First-principles data

[transition-state theory on rev-vdW-DF2//r2SCAN+rVV10] otherwise H-covered Si(001)-2×1, reaction SnH3* + H* → SnH2* + H2(g) (elimination from an adsorbed fragment; the group's H leaves with the other site's H) at the two atoms of one dimer (Ge-SnH3 and Ge-H), 2.36 nm² cell (remark: not checked against measurements): log_10 of the elementary rate constant k in s⁻¹ for passage over the barrier at T = 400 °C = 3.3, log_10 of the elementary rate constant k in s⁻¹ for passage over the barrier at T = 600 °C = 5.8, log_10 of the elementary rate constant k in s⁻¹ for passage over the barrier at T = 800 °C = 7.3, log_10 of the elementary rate constant k in s⁻¹ for passage over the barrier at T = 1000 °C = 8.4
[transition-state theory on r2SCAN+rVV10] Cl-covered W(110) (3.5 Cl atoms per nm² on the terrace), etch step *WCl4 + *Cl → WCl5(g) (the W is an adatom, and takes Cl from the terrace), A = 1.13 nm² per surface cell (remark: not checked against measurements; the products lie above the transition state): log10(k [s⁻¹]) from the initial minimum at 25 °C = -4.2, log10(k [s⁻¹]) from the initial minimum at 250 °C = 3.0, log10(k [s⁻¹]) from the initial minimum at 600 °C = 6.8
[transition-state theory on RPBE//r2SCAN+rVV10] clean Si(001)-2×1, strained by +1.5% in its plane, reaction S (adatom) + Si (top layer) → S (top layer) + Si (adatom) (an adatom's exchange into the top layer), 2.44 nm² cell (remark: not checked against measurements; a bare dimer is flat rather than buckled in some state; a higher saddle may lie on the way; a structure isn't fully relaxed; its electronic state is in doubt; on this stretched face a flat dimer may be lower; the path was followed in a higher electronic state): log10 of the rate coefficient for crossing the barrier, in s⁻¹, at 400 °C = 0.4, log10 of the rate coefficient for crossing the barrier, in s⁻¹, at 600 °C = 3.4, log10 of the rate coefficient for crossing the barrier, in s⁻¹, at 800 °C = 5.2, log10 of the rate coefficient for crossing the barrier, in s⁻¹, at 1000 °C = 6.5
[transition-state theory on RPBE//r2SCAN+rVV10] otherwise H-passivated 4H-SiC(000-1) surface with bilayer-high steps, reaction F* + H* → HF(g) (recombinative desorption) at an atom of a step's edge and the lower terrace's nearest (Si-F and C-H), lateral cell area of 2.62 nm² (remark: r2SCAN+rVV10 missed its lab check on barriers; a state with two lone dangling bonds may have a lower, spin-polarized form; the products lie above the transition state; the saddle may be that of another motion): log10 of the rate coefficient for crossing the barrier, in s⁻¹, at 1100 °C = -2.5, log10 of the rate coefficient for crossing the barrier, in s⁻¹, at 1350 °C = 0.1, log10 of the rate coefficient for crossing the barrier, in s⁻¹, at 1600 °C = 2.0
[transition-state theory on RPBE//r2SCAN+rVV10] otherwise clean silicon(001)-2×1, strained by +3.0% in-plane, reaction SiH2* → SiH* + H* (decomposition of an adsorbed fragment; the group's H moves to a surface Si atom that is two bonds from its site) bridging the two atoms of one dimer (Si and Si), lateral cell area of 2.51 nm² (remark: r2SCAN+rVV10 missed its lab check on barriers; a bare dimer is flat rather than buckled in some state; on this stretched face a flat dimer may be lower; the path was followed in a higher electronic state): log10 of the rate coefficient for crossing the barrier, in s⁻¹, at 400 °C = 4.8, log10 of the rate coefficient for crossing the barrier, in s⁻¹, at 600 °C = 6.7, log10 of the rate coefficient for crossing the barrier, in s⁻¹, at 800 °C = 7.9, log10 of the rate coefficient for crossing the barrier, in s⁻¹, at 1000 °C = 8.7
[transition-state theory on HSE06-D3(BJ)//r2SCAN+rVV10] pristine TiO₂-terminated (001) facet of SrTiO₃ in its tetragonal phase, etch step *Ti + *OH + HBr(g) → *Ti-Br + H2O(g) (HBr turning OH into H2O, with its Br going to Ti; once the site has reacted with 1 HBr), A = 1.21 nm² per surface cell (remark: not checked against measurements; a barrierless path may exist; the products lie above the transition state; the reference surface relaxed to a lower form): lg(k/s⁻¹) at 25 °C, reactant already adsorbed = 7.8, lg(k/s⁻¹) at 250 °C, reactant already adsorbed = 10.0, lg(k/s⁻¹) at 600 °C, reactant already adsorbed = 11.2
[transition-state theory on rev-vdW-DF2//r2SCAN+rVV10] hydroxylated α-quartz SiO₂(0001) surface with a geminal silanol density of 9.7 OH/nm², etch step (*O)2Si(OH)2 + HF(g) + NH3(g) → (*O)SiF(OH)2 + *OH + NH3(g) (HF breaking the Si-O back bond, with NH3 as the proton's relay), A = 1.44 nm² per surface cell (remark: r2SCAN+rVV10 missed its lab check on barriers; a lower path may exist; the products lie above the transition state): lg(k/s⁻¹) at 25 °C, reactant already adsorbed = -14.3, lg(k/s⁻¹) at 250 °C, reactant already adsorbed = -3.3, lg(k/s⁻¹) at 600 °C, reactant already adsorbed = 2.6
[transition-state theory on r2SCAN+rVV10] β-Si₃N₄(0001) with 6.0 surface NH₂ and 6.0 surface NH species per square nanometre, reaction N-H* + SiH(NMe2)3 → N-Si(NMe2)3* + H2 (first ligand exchange), lateral cell area of 1.50 nm² (remark: this method missed its lab check on barriers): common logarithm of the rate constant in s⁻¹ for the adsorbed reactant to cross the barrier at 100 °C = -12.2, common logarithm of the rate constant in s⁻¹ for the adsorbed reactant to cross the barrier at 200 °C = -7.0, common logarithm of the rate constant in s⁻¹ for the adsorbed reactant to cross the barrier at 300 °C = -3.6, common logarithm of the rate constant in s⁻¹ for the adsorbed reactant to cross the barrier at 400 °C = -1.2
[transition-state theory on HSE06-D3(BJ)//r2SCAN+rVV10] OH-terminated amorphous InGaZnO₄ (6.9 OH/nm²), reaction O-H* + O-Zr(C5H5)(NMe2)2* → (O)2Zr(C5H5)(NMe2)* + HNMe2 (later ligand exchange; following O-H* + ZrCp(NMe2)3 → O-Zr(C5H5)(NMe2)2* + HNMe2; the grafted Zr is bonded to two O of the surface), lateral cell area of 1.16 nm² (remark: r2SCAN+rVV10 missed its lab check on barriers; a higher saddle may lie on the way; may be largely strain; one patch of a glass that a learned potential made; the products lie above the transition state): log10 of the rate coefficient for crossing the barrier, in s⁻¹, at 100 °C = 2.8, log10 of the rate coefficient for crossing the barrier, in s⁻¹, at 200 °C = 4.8, log10 of the rate coefficient for crossing the barrier, in s⁻¹, at 300 °C = 6.1, log10 of the rate coefficient for crossing the barrier, in s⁻¹, at 400 °C = 7.1
[transition-state theory on RPBE//r2SCAN+rVV10] Cl-covered Nb(110) (0.8 Cl atoms per nm² on the terrace), etch step *NbCl + *Cl → NbCl2(g) (the Nb is an adatom, and takes Cl from the terrace), A = 1.23 nm² per surface cell (remark: not checked against measurements; its electronic state is in doubt; the products lie above the transition state): log10 of the rate coefficient for barrier crossing in s⁻¹ at 25 °C = 6.4, log10 of the rate coefficient for barrier crossing in s⁻¹ at 250 °C = 9.1, log10 of the rate coefficient for barrier crossing in s⁻¹ at 600 °C = 10.6
[transition-state theory on HSE06-D3(BJ)//r2SCAN+rVV10] otherwise clean germanium(001)-2×1, strained by +1.5% in-plane, reaction H* + H* → H2(g) (recombinative desorption) at neighbouring atoms of two dimers in one row (Ge-H and Ge-H), lateral cell area of 2.64 nm² (remark: r2SCAN+rVV10 missed its lab check on barriers): log10 of the rate coefficient for crossing the barrier, in s⁻¹, at 300 °C = -0.5, log10 of the rate coefficient for crossing the barrier, in s⁻¹, at 400 °C = 1.6, log10 of the rate coefficient for crossing the barrier, in s⁻¹, at 500 °C = 3.1
[transition-state theory on r2SCAN+rVV10] Ru(0001) with 1.0 Cl per nm² on its terrace, etch step *RuO2 + *Cl → RuO2Cl(g) (the Ru is an adatom, and takes Cl from the terrace), 1.01 nm² cell (remark: not checked against measurements; a structure isn't fully relaxed; the products lie above the transition state): log10(k [s⁻¹]) from the initial minimum at 25 °C = -4.7, log10(k [s⁻¹]) from the initial minimum at 250 °C = 3.2, log10(k [s⁻¹]) from the initial minimum at 600 °C = 7.4
[transition-state theory on HSE06-D3(BJ)//r2SCAN+rVV10] clean Si0.75Ge0.25(001)-2×1, strained to the lattice of Si (−1.0%), reaction SiH2Cl2(g) → SiHCl2* + H* (dissociative adsorption) at the two atoms of one dimer (bare Si and bare Si), 2.36 nm² cell (remark: r2SCAN+rVV10 missed its lab check on barriers; one random arrangement of the alloy): common logarithm of the rate constant in s⁻¹ for the adsorbed reactant to cross the barrier at 800 °C = 10.6, common logarithm of the rate constant in s⁻¹ for the adsorbed reactant to cross the barrier at 1000 °C = 10.8
[transition-state theory on rev-vdW-DF2//r2SCAN+rVV10] H-terminated Si(001)-(2×1) apart from the reaction site, with one subsurface As atom directly below the reaction site, reaction Cl* + H* → HCl(g) (recombinative desorption) at the two atoms of one dimer (Si-Cl and Si-H), lateral cell area of 2.36 nm² (remark: r2SCAN+rVV10 missed its lab check on barriers): log10 of the rate coefficient for crossing the barrier, in s⁻¹, at 400 °C = -0.4, log10 of the rate coefficient for crossing the barrier, in s⁻¹, at 600 °C = 2.9, log10 of the rate coefficient for crossing the barrier, in s⁻¹, at 800 °C = 4.9, log10 of the rate coefficient for crossing the barrier, in s⁻¹, at 1000 °C = 6.3
[transition-state theory on RPBE//r2SCAN+rVV10] hydroxylated wurtzite ZnO(0001) with 5.6 bridging OH/nm², reaction O-H* + GaEt3 → O-GaEt2* + C2H6 (first ligand exchange), lateral cell area of 1.08 nm² (remark: r2SCAN+rVV10 missed its lab check on barriers; the polar slab has an unscreened field): base-10 logarithm of the rate constant (s⁻¹) at 100 °C, with an intermediate as the initial state = 0.0, base-10 logarithm of the rate constant (s⁻¹) at 200 °C, with an intermediate as the initial state = 2.7, base-10 logarithm of the rate constant (s⁻¹) at 300 °C, with an intermediate as the initial state = 4.4, base-10 logarithm of the rate constant (s⁻¹) at 400 °C, with an intermediate as the initial state = 5.6
[transition-state theory on RPBE//r2SCAN+rVV10] GaN (000-1) surface, 2×2, Ga adatoms, otherwise adsorbate-free, reaction AlCl3(g) → AlCl2* + Cl* (dissociative adsorption; AlCl2 goes to the N rest atom and Cl to the Ga adatom) at an adatom and the nearest rest atom (bare Ga and bare N), lateral cell area of 1.05 nm² (remark: r2SCAN+rVV10 missed its lab check on barriers): common logarithm of the rate constant in s⁻¹ for the adsorbed reactant to cross the barrier at 700 °C = 11.1, common logarithm of the rate constant in s⁻¹ for the adsorbed reactant to cross the barrier at 900 °C = 11.5, common logarithm of the rate constant in s⁻¹ for the adsorbed reactant to cross the barrier at 1100 °C = 11.8
[transition-state theory on r2SCAN+rVV10] (010)-oriented β-Ga₂O₃ with a hydroxylated surface, 5.8 terminal and 5.8 bridge-bonded OH per nm², reaction O-H* + HfCl4 → O-HfCl3* + HCl (first ligand exchange), lateral cell area of 1.37 nm² (remark: this method missed its lab check on barriers; a higher saddle may lie on the way; the products lie above the transition state): common logarithm of the rate constant in s⁻¹ for the adsorbed reactant to cross the barrier at 100 °C = -6.9, common logarithm of the rate constant in s⁻¹ for the adsorbed reactant to cross the barrier at 200 °C = -2.6, common logarithm of the rate constant in s⁻¹ for the adsorbed reactant to cross the barrier at 300 °C = 0.2, common logarithm of the rate constant in s⁻¹ for the adsorbed reactant to cross the barrier at 400 °C = 2.2
[transition-state theory on ωB97M-V//r2SCAN+rVV10] OH-terminated amorphous Ta₂O₅ (4.7 OH/nm²), reaction O-H* + O-Hf(NMe2)3* → (O)2Hf(NMe2)2* + HNMe2 (later ligand exchange; following O-H* + Hf(NMe2)4 → O-Hf(NMe2)3* + HNMe2; the grafted Hf is bonded to one O and one OH of the surface), lateral cell area of 1.27 nm² (remark: r2SCAN+rVV10 missed its lab check on barriers; one patch of a glass that a learned potential made; the products lie above the transition state): log k (base 10, s⁻¹) relative to the beginning of the reaction pathway, T = 100 °C = 2.2, log k (base 10, s⁻¹) relative to the beginning of the reaction pathway, T = 200 °C = 4.4, log k (base 10, s⁻¹) relative to the beginning of the reaction pathway, T = 300 °C = 5.9, log k (base 10, s⁻¹) relative to the beginning of the reaction pathway, T = 400 °C = 6.9